Calculated properties

Crystal & Space group & Theory & MAE/V [MJ/m³] & Magnetocrystalline anisotropy energy [meV per magnetic atom] \\
\hline
YFe$_{2}$GaC & Cmcm, no. 63 & r²SCAN + SOC & 0.50 & 0.11 \\
Ag2TiV2S6 & C2/m & r²SCAN + SOC & 0.024 & 0.017 \\
WCrMn2Fe2Al2 & P-4m2 & r²SCAN + SOC & -1.20 & -0.16 \\
TaCo$_{2}$Ru & P4/mmm, no. 123 & r²SCAN + SOC & 0.079 & 0.013 \\